Calculations on tetragonal YFe₄Sb₂ (#136) with r2SCAN+SOC yield a μ_orb of Y (spins ∥ c) of -0.019 μ_B, a μ_orb of Fe (spins ∥ c) of 0.078 μ_B, an orbital magnetic moment of yttrium with spins along the a axis of -0.019 μ_B and an orbital magnetic moment of iron with spins along the a axis of 0.082 μ_B.
Calculations on Ta3MnB7 (Cmcm) with r²SCAN yield a lowest plasmon energy of 23.19 eV.
With r²SCAN, we obtain for tetragonal HgPd₄F₁₂ (#139) a main component V_zz of the EFG tensor at Hg of -2.65 ×10²¹ V/m², an electric field gradient asymmetry η at the mercury nucleus of 0.00, a modulus of the mercury nuclear quadrupole coupling e²Qq/h of 24.8 MHz and a position of the highest-frequency peak in the mercury NQR spectrum of 12.4 MHz.
Calculations on non-crystalline Si-C-O (22 at.% C and 10 at.% O, balance Si, ρ = 2.239 g/cm³) with r²SCAN (remark: a learned potential made the glass) yield a static dielectric constant ε_0 of 14.761.
Calculations on Cs3AuS (Pnma) with r2SCAN+rVV10 yield a main component V_zz of the EFG tensor at Au of 3.72 ×10²¹ V/m², an electric field gradient asymmetry η at the gold nucleus of 0.68, a modulus of the gold nuclear quadrupole coupling e²Qq/h of 49.2 MHz and a position of the highest-frequency peak in the gold NQR spectrum of 26.4 MHz.
Calculations on ThRu2 (Fd-3m) with r²SCAN yield a mean combined spin moment of each Ru atom and the polarization it induces of 0.25 μ_B.
Calculations on orthorhombic V₃Fe₄Al (#47) with r²SCAN yield a Poisson ratio (ν) of 0.16 and a K of 90.5 GPa.
With r2SCAN+SOC, we obtain for monoclinic chromium diiodide (#12) an I orbital magnetic moment (spin quantization axis along [1 0 1̄]) of 0.016 μ_B, a Cr orbital magnetic moment (spin quantization axis along [101]) of 0.021 μ_B and an I orbital magnetic moment (spin quantization axis along [101]) of 0.013 μ_B.
Calculations on tetragonal VPd₂Au₂ (#139) with r²SCAN yield a hull distance of 27 meV atom⁻¹.
Calculations on trigonal NiRhZn (#164) with r2SCAN+SOC yield a magnetic anisotropy constant K of -0.30 MJ/m³ and a magnetic anisotropy energy (MAE) of -0.070 meV per magnetic atom.
Calculations on rhombohedral MgZr₂C (#160) with r²SCAN yield an atomic volume of 19.1 Å^3/atom.
With r²SCAN, we obtain for LaTi2Ir2 (I4/mmm) a main component V_zz of the EFG tensor at Ir of -25.2 ×10²¹ V/m², an electric field gradient asymmetry η at the iridium nucleus of 0.00, a modulus of the iridium nuclear quadrupole coupling e²Qq/h of 497 MHz and a position of the highest-frequency peak in the iridium NQR spectrum of 249 MHz.
Calculations on tetragonal Pt₂MnIn (#139) with r²SCAN yield a main component V_zz of the EFG tensor at Pt of 7.05 ×10²¹ V/m² and an electric field gradient asymmetry η at the platinum nucleus of 0.00.
With r²SCAN, we obtain for tetragonal Y₂MnZnC (#123) (remark: With all its spins parallel, the crystal lies 246 meV per spin above this order in r2SCAN, which is far more than in the model. So its spins don't follow the model, and none of these values can be relied on) a Weiss constant θ of 192 K, a spin-wave velocity v_sw (maximum) of 77 km/s and a lowest magnon velocity of 47 km/s.
With r2SCAN with HSE06 band edges, we obtain for the AlGaN₂(101̄0)/HfNi₂Si₂ interface (remark: this method failed its lab check) an n-type Schottky barrier of 1.17 eV and a p-type Schottky barrier of 3.01 eV.
With HSE06+SOC, we obtain for free holes in cubic tin(IV) sulfide (#227) a thermopower at room temperature for a doping level of 1e+18 cm⁻³ of 741 uV/K, a thermopower at room temperature for a doping level of 1e+19 cm⁻³ of 543 uV/K, a thermopower at room temperature for a doping level of 1e+20 cm⁻³ of 346 uV/K and a thermopower at room temperature for a doping level of 1e+21 cm⁻³ of 158 uV/K.
With r²SCAN, we obtain for hexagonal TiAuSn (#186) a main component V_zz of the EFG tensor at Au of 6.01 ×10²¹ V/m² and an electric field gradient asymmetry η at the gold nucleus of 0.25.
With r2SCAN+rVV10, we obtain for orthorhombic C₁₈H₁₀FeN₆Pd (#58) a mean Bader charge on hydrogen atoms of 0.10 e.
Calculations on cubic boron antimonide (#216) with revTPSS yield an atomic volume of 17.9 Å^3/atom.
With r2SCAN+U, we obtain for Eu2Mg(BO3)2 (C2/m) a Curie temperature of 16 K, a T_MFA of 28 K, a Weiss constant θ of 28 K, an energy width of the spin-wave spectrum of 3.6 meV, a D_sw of 3.9 meV Å² and an exchange stiffness constant of 0.18 pJ/m.
Calculations on HfMnPt2 (P4/mmm) with r²SCAN yield a main component V_zz of the EFG tensor at Hf of -6.48 ×10²¹ V/m², a modulus of the hafnium nuclear quadrupole coupling e²Qq/h of 528 MHz, a position of the highest-frequency peak in the hafnium NQR spectrum of 113 MHz and a main component V_zz of the EFG tensor at Mn of -0.05 ×10²¹ V/m².
Calculations on cubic magnesium silicide (#225) with r²SCAN yield a hole-polaron mass m_pol of 0.40 m0.
Calculations on holes in LaTeCl (P4/nmm) with HSE06+SOC yield a thermopower at room temperature for a doping level of 1e+18 cm⁻³ of 454 uV/K, a thermopower at room temperature for a doping level of 1e+19 cm⁻³ of 268 uV/K, a thermopower at room temperature for a doping level of 1e+20 cm⁻³ of 120 uV/K and a thermopower at room temperature for a doping level of 1e+21 cm⁻³ of 26 uV/K.
With r2SCAN+SOC, we obtain for tetragonal YCo₂SiP (#107) a μ_orb of Y (spins ∥ c) of -0.004 μ_B, an orbital magnetic moment of yttrium with spins along the a axis of -0.005 μ_B and an orbital magnetic moment of cobalt with spins along the a axis of 0.017 μ_B.